transition-state theory on ωB97M-V//r2SCAN+rVV10 run on methylated a-SiO2 (SiOCH model) with 2.8 Si-CH3 and 1.4 OH per nm², reaction O-H* + SiH2(NEt2)2 → O-SiH2(NEt2)* + HNEt2 (SiH2(NEt2)2 = bis(diethylamino)silane) at a full inhibitor layer of (dimethylamino)trimethylsilane (bound by SiMe3(NMe2) + H* → SiC3H9* + C2H7N; 0.7 per nm²), surface cell area 1.45 nm², p = 10 Pa (remark: not checked against measurements; a higher saddle may lie on the way; an unconfirmed saddle; one patch of a glass that a learned potential made; the slab may have a lower form; with estimated vibrations) finished: Arrhenius activation energy of the reaction from the adsorbed state (250 °C) = 1.06 eV, log10 of the rate constant of the reaction from the adsorbed state in s⁻¹ (250 °C) = 1.2, log10 of the reaction probability per collision (250 °C) = -10.5